Simulation summary

Br3 Nb2 Se1 (space group C2/m, No. 12)
functional: r2SCAN+rVV10
nearest neighbours (Nb–Se): 2.55 Å
nearest neighbours (Nb–Br): 2.62 Å

Ag1 Ga12 Sc3 (space group P4/mmm, No. 123)
functional: r2SCAN meta-GGA
nearest neighbours (Ga–Ga): 2.82 Å
nearest neighbours (Ag–Ga): 2.87 Å
nearest neighbours (Sc–Ga): 2.88 Å

Ag13 As3 I4 O12 (space group P2_1/m, No. 11)
functional: r2SCAN meta-GGA
nearest neighbours (As–O): 1.68 Å
nearest neighbours (Ag–O): 2.28 Å
nearest neighbours (Ag–I): 2.73 Å

Cl8 Li2 Pb1 U1 (space group P-1, No. 2)
functional: r2SCAN+U
nearest neighbours (Li–Cl): 2.34 Å
nearest neighbours (U–Cl): 2.60 Å
nearest neighbours (Pb–Cl): 2.83 Å

Ir1 O6 Te1 Tl1 (space group Imma, No. 74)
functional: r2SCAN meta-GGA
nearest neighbours (Ir–O): 1.90 Å
nearest neighbours (Te–O): 1.92 Å
nearest neighbours (Tl–O): 3.01 Å

Hf2Mo3Cr (space group R-3m)
functional: r2SCAN meta-GGA
nearest neighbours (Mo–Mo): 2.62 Å
nearest neighbours (Mo–Cr): 2.65 Å
nearest neighbours (Hf–Cr): 3.07 Å

Cs2 O14 P4 Pd3 (space group Cmc2_1, No. 36)
functional: r2SCAN meta-GGA
nearest neighbours (P–O): 1.51 Å
nearest neighbours (Pd–O): 2.01 Å
nearest neighbours (Cs–O): 3.13 Å

Br5 Li1 Th1 (space group C2/c, No. 15)
functional: r2SCAN+rVV10
nearest neighbours (Li–Br): 2.52 Å
nearest neighbours (Th–Br): 2.80 Å

As2 Cd1 Cs2 Mg1 (space group P-4m2, No. 115)
functional: r2SCAN+rVV10
nearest neighbours (Cd–As): 2.76 Å
nearest neighbours (Mg–As): 2.76 Å
nearest neighbours (Cs–As): 3.61 Å

Ag2WO4 (space group Pnnm)
functional: r2SCAN meta-GGA
nearest neighbours (W–O): 1.78 Å
nearest neighbours (Ag–O): 2.14 Å

C14H16N2O2S4 (space group P2_1/c, No. 14)
functional: r2SCAN+rVV10
nearest neighbours (H–N): 1.02 Å
nearest neighbours (C–H): 1.09 Å
nearest neighbours (C–O): 1.23 Å
nearest neighbours (C–N): 1.36 Å
nearest neighbours (C–C): 1.40 Å
nearest neighbours (C–S): 1.75 Å

LiSr2Pt4Si3 (space group P-4m2)
functional: r2SCAN meta-GGA
nearest neighbours (Pt–Si): 2.44 Å
nearest neighbours (Li–Pt): 2.51 Å
nearest neighbours (Sr–Pt): 3.23 Å

CaCuAl6 (space group P4/mmm)
functional: r2SCAN meta-GGA
nearest neighbours (Cu–Al): 2.52 Å
nearest neighbours (Al–Al): 2.56 Å
nearest neighbours (Ca–Al): 3.22 Å

Cd2As2PI (space group C2/c)
functional: r2SCAN+rVV10
nearest neighbours (As–P): 2.32 Å
nearest neighbours (Cd–P): 2.57 Å
nearest neighbours (Cd–I): 3.02 Å

Ag2 Ba1 S2 (space group Pnma, No. 62)
functional: r2SCAN meta-GGA
nearest neighbours (Ag–S): 2.54 Å
nearest neighbours (Ba–S): 3.21 Å

Cu1 La2 O6 Pt1 (space group P2_1/m, No. 11)
functional: r2SCAN meta-GGA
nearest neighbours (Cu–O): 1.93 Å
nearest neighbours (Pt–O): 2.03 Å
nearest neighbours (La–O): 2.37 Å